We ran DFT (PBEsol) on NiCo2HfO6 [R3] (+0.8% biaxial strain in the (0001) plane) and found that its average electron effective mass is 2.39 m_e.